Computed values

We ran PBEsol ΔSCF on r2SCAN+rVV10 geometries on a surface Mo atom (bonded to H and 10 Mo; level with the adsorbate-free surface's top heavy atom; one of 4 alike) beside reacted H2Se (split into Se (on Mo) and 2 × H (on Mo)) on bare Mo(110) (coverage 0.89 per nm²) (remark: its lab check passed, but had no case like this; other products may be lower) and found that its BE(Mo 3d5/2) relative to the Fermi edge with single-line experimental calibration is 227.73 eV and its Mo 3d5/2 relative binding energy (substrate line set to zero) is -0.17 eV.